Task: estimate the r2SCAN result for Sr3CoN3 (P63/m) (at 600 K).
Answer: a-axis lattice thermal conductivity 2.3 W/m-K, lattice contribution to the b-axis thermal conductivity 2.3 W/m-K and lattice thermal conductivity along the c axis 3.6 W/m-K

Q: What does HSE06 give for PrCuSn (P63/mmc)?
A: The intrinsic carrier density at room temperature is 7.5e+20 per cm³, the intrinsic carrier density at 600 K is 8e+20 per cm³ and the intrinsic carrier density at 900 K is 8.8e+20 per cm³.

Task: estimate the HSE06 with spin–orbit coupling result for electron carriers in Sr2OTe (P4/nmm).
Answer: Seebeck coefficient S at T = 900 K and doping concentration 1e+18 cm⁻³ -525 μV K⁻¹, Seebeck coefficient S at T = 900 K and doping concentration 1e+19 cm⁻³ -329 μV K⁻¹ and Seebeck coefficient S at T = 900 K and doping concentration 1e+20 cm⁻³ -148 μV K⁻¹

Task: estimate the HSE06 result for chromium sesquisulfide (P-31c).
Answer: electronic contribution to the dielectric constant 9.55, index of refraction 3.09, birefringence 0.082, R (below Eg) 0.261 and αel 15.3 Å³ per formula unit

Task: estimate the PBEsol with spin–orbit coupling result for La3NiPd2Sn3 (P-62m).
Answer: EPC constant λ 0.14, Σλ_ν/λ for the three lowest phonon branches (ν = 1–3) 24 %, superconducting critical temperature Tc 0.00 K, superconducting critical temperature Tc (anisotropic calculation) 0.00 K, electronic specific heat coefficient γ including electron-phonon enhancement 5.8 mJ/(K² mol of formula units) and Fermi-level density of states g(EF) summed over spin 0.24 per eV per atom

Q: What does r2SCAN give for Rb2AgF5 (P4/mmm)?
A: The largest phonon frequency in the Brillouin zone is 579 1/cm, the maximum longitudinal phonon frequency at the Gamma point is 579 1/cm, the centroid of the phonon DOS is 186 1/cm, the Debye temperature from the mean phonon frequency is 357 K, the largest phonon band gap is 54 1/cm and the vibrational zero-point energy is 34.6 meV/atom.

Q: What does r2SCAN give for CaCuGeO4·H2O (P21/c) (calculated at 300 K)?
A: The percentage ratio of third-order to harmonic forces under classical thermal sampling is 17, the four-phonon share of heat-carrying phonon scattering in per cent is 7 and the tunnelling contribution as a percentage of thermal conductivity is 9.

Q: What does r2SCAN+rVV10 give for Cu3Mg(OH)6Cl2 (P-3m1)?
A: The largest phonon frequency in the Brillouin zone is 3644 1/cm, the maximum longitudinal phonon frequency at the Gamma point is 3644 1/cm, the centroid of the phonon DOS is 778 1/cm, the Debye temperature from the mean phonon frequency is 1493 K, the largest phonon band gap is 2579 1/cm and the vibrational zero-point energy is 144.7 meV/atom.

Task: estimate the r2SCAN result for Mg2ZnP2 (P3m1) (calculated at 300 K).
Answer: percentage ratio of third-order to harmonic forces under classical thermal sampling 21, four-phonon share of heat-carrying phonon scattering in per cent 11 and tunnelling contribution as a percentage of thermal conductivity 12

Task: estimate the r2SCAN with spin–orbit coupling result for holes in Sb2S3 (R-3m) (remark: The undoped crystal's own electrons and holes change the coefficient by 10 μV/K or more up to 10¹⁸ per cm³ at 600 K and up to 10¹⁹ at 900 K, and the second set's often at heavier doping and lower temperature too. Those values hang on the gap, and on giving electrons and holes the same relaxation time. r2SCAN usually makes a gap too narrow. HSE06 gives these bands a gap of 0.70 eV).
Answer: max. power factor/τ (T = 300 K) 25 ×10¹⁰ W/(m K² s), max. power factor/τ (T = 600 K) 69 ×10¹⁰ W/(m K² s) and max. power factor/τ (T = 900 K) 100 ×10¹⁰ W/(m K² s)

Q: What does r2SCAN with spin–orbit coupling give for hole transport in Bi2SnSe4 (R-3m) (remark: The undoped crystal's own electrons and holes change the coefficient by 10 μV/K or more up to 10¹⁹ per cm³ at 300 K, up to 10²⁰ at 600 K and up to 10²⁰ at 900 K, and the second set's often at heavier doping and lower temperature too. Those values hang on the gap, and on giving electrons and holes the same relaxation time. r2SCAN usually makes a gap too narrow. HSE06 gives these bands a gap of 0.20 eV)?
A: The max. power factor/τ (T = 300 K) is 41 ×10¹⁰ W/(m K² s), the max. power factor/τ (T = 600 K) is 80 ×10¹⁰ W/(m K² s) and the max. power factor/τ (T = 900 K) is 88 ×10¹⁰ W/(m K² s).

Task: estimate the HSE06 result for Sr3Te4O11 (P-1).
Answer: electronic contribution to the dielectric constant 3.55, index of refraction 1.89, birefringence 0.178, R (below Eg) 0.094 and αel 33.2 Å³ per formula unit